Calculated properties

Hf3Sc5N8 in R-3m, sulfur-for-nitrogen substitution (next to 3 Hf and 3 Sc), 1 in 16 | r2SCAN | substitution energy: 2.65 eV
MoNa4N2O2 in P-1 | GAM (remark: doubtful: it includes the strain energy of another functional's geometry) | ΔHf: -0.86 eV/atom
SrPdAs in P63/mmc, (11-20) surface, 4.2 Å film | HISS (remark: doubtful) | conduction band minimum below the vacuum level: 4.13 eV
Zn6SeTe5 in Pm | HSE06 | calculated largest spacing between adjacent energy levels near the Fermi level: 1.914 eV | calculated energy separation between the highest filled and lowest empty states: 1.914 eV
TaPt4 in I4/m, (100) surface, 12.5 Å film | r2SCAN+SOC (remark: doubtful: it includes the strain energy of another functional's geometry) | E_surf: 2.42 J m-2
Cs2PoI6 in Fm-3m, (111)-oriented surface, 20.3 Å film | BLYP+D3(BJ) | E_surf: 0.25 J m-2
GaAlP2Te4Se4 in P1 | r2SCAN | Voigt–Reuss–Hill shear modulus: 11.89 GPa | polycrystalline Young's modulus (Hill): 29.36 GPa | E_mix (ref. AlPTe2Se2 and GaPTe2Se2, both P1): -0.006 meV atom⁻¹ | νH: 0.234 | longitudinal sound velocity vl (polycrystalline): 2.773 km/s | polycrystalline shear wave velocity: 1.633 km/s
AuNiSr3 in C2/m, (010)-oriented surface, 8.2 Å film | r2SCAN+rVV10 | E_surf: 0.66 J m-2
CuCs2As in Cmcm | r2SCAN | cell volume per atom: 35.1 Å3/atom
Pt9CuZn2 in P4/mmm, Li substituting for Zn, 1 in 8 | HISS | density of states within about 0.4 eV of the Fermi energy: 0.564 states/eV per atom
HgZn4STe4 in R3m, (11-20) surface, 8.5 Å film | EV93 | E_vac − E_VBM: 4.97 eV
MnCaCsCl6 in C2, (100)-oriented surface, 13.8 Å film | PBEsol | E_vac − E_VBM: 6.36 eV
L12 ZrAl3 in Pm-3m, neutral Zr-on-Al antisite, 32-atom cell | r2SCAN | mean radial shift ⟨Δr⟩ of the defect's first neighbours (negative if inward): 0.019 Å | largest host-atom relaxation distance: 0.097 Å
AgCaGe2 in P21/m, (010)-oriented surface, 8.5 Å film | r2SCAN | E_surf: 0.80 J m-2
β-W, substitutional zirconium (12-fold site), 1 in 32 | MACE-MPA-0 (machine-learned potential) | substitution energy: 1.17 eV
IrK2Cl2Br4 in C2/m, (110)-oriented surface, 11.5 Å film | PBEsol | density of states within about 0.2 eV of the Fermi energy: 0.743 states/eV per atom | spin polarisation near the Fermi level: -58.42 % | maximum local spin moment: 0.515 μB
In2Ga2N3As in Cm, (010) surface, 8.5 Å film | rMS-RPBEl (remark: doubtful: it includes the strain energy of another functional's geometry) | E_surf: 0.34 J m-2
MgCaTeSO8 in P3m1 | PBEsol | electron band mass: 0.54 m_e
AgRbH2Br4 in I222, (010)-oriented surface, 4.0 Å film | HSE06 | calculated minimum direct band gap: 4.814 eV
Pb3Mg2S4Se in R-3m, (11-20)-oriented surface, 4.0 Å film | HSE06 | calculated band gap: 3.19 eV
Cu2AuPd5 in I4/mmm, cadmium-for-copper substitution, 25% Cd | vdW-DF-cx | density of states within about 0.4 eV of the Fermi energy: 0.824 states/eV per atom
CoZr2Hf in Cmc21 | LDA | calculated band gap: 0.00 eV
Zr2La2O7 pyrochlore, hydrogen-for-oxygen substitution (next to 4 La), 1 in 28 | HSEsol | calculated largest spacing between adjacent energy levels near the Fermi level: 3.515 eV | calculated energy separation between the highest filled and lowest empty states: 1.398 eV | total magnetic moment per cell: 1 μB | maximum local spin moment: 0.062 μB
MgBeSe2 in Cm, neutral Se vacancy (next to 2 Be), 48-atom cell | PBEsol | calculated largest spacing between adjacent energy levels near the Fermi level: 1.833 eV | calculated energy separation between the highest filled and lowest empty states: 1.833 eV